{"compound": "2H-MoS2", "space_group": "P63/mmc", "system": "v(S)× defect, at the S-rich extreme", "method": "r2SCAN+rVV10", "defect formation enthalpy ΔHf [eV]": 3.0}
{"compound": "AlGa7As8", "space_group": "F-43m", "system": "v(Al)× defect, at the Al-rich extreme", "method": "r2SCAN", "defect formation enthalpy ΔHf [eV]": 4.2}
{"compound": "WTe2", "space_group": "P-6m2", "system": "v(Te)× defect, at the Te-rich extreme", "method": "r2SCAN+rVV10", "remark": "Another defect let the crystal relax to a form that is 13 meV per atom lower, so the crystal is unstable at 0 K, and these numbers are for the undistorted form", "defect formation enthalpy ΔHf [eV]": 2.6}
{"compound": "CaB2O(OH)6·2H2O", "space_group": "P-1", "system": "v(O)× defect, 2i site at (0.36, 0.91, 0.35), O-rich conditions", "method": "r2SCAN+rVV10", "defect formation enthalpy ΔHf [eV]": 3.8}
{"compound": "In3RhMgBa", "space_group": "Pmma", "system": "v(In)× defect, Wyckoff 2f, x = 0.25, y = 0.5, z = 0.05, indium-rich growth conditions", "method": "r2SCAN", "defect formation enthalpy ΔHf [eV]": 1.4}
{"compound": "Ge8Te7Se", "space_group": "R3m", "system": "v(Te)× defect, 9b site (0.17, 0.83, 0.6), under Te-rich conditions", "method": "r2SCAN+rVV10", "defect formation enthalpy ΔHf [eV]": 1.9}
{"compound": "WSeS", "space_group": "P-6m2", "system": "v(W)× defect, Wyckoff 1d, x = 1/3, y = 2/3, z = 0.5, tungsten-rich growth", "method": "r2SCAN+rVV10", "defect formation enthalpy ΔHf [eV]": 5.6}
{"compound": "Ba3GeO5", "space_group": "I4/mcm", "system": "neutral Ge vacancy, Ge-rich", "method": "r2SCAN", "defect formation enthalpy ΔHf [eV]": 9.3}